First-principles data

DFT-PBEsol run on Si(110) covered with hydrogen except at the reacting site, band of the symmetric Ge-H stretch of GeH3 bonded to Ge (one mode per cell) at the reacting site before the step GeH3* → GeH* + H2(g) (at two bonded surface atoms (Ge-GeH3 and Ge-H)), cell covering 1.3 square nanometres (remark: not checked against measurements; rough, from few k-points) finished: infrared intensity (per cell, summed over both in-plane directions) = 0.3 km/mol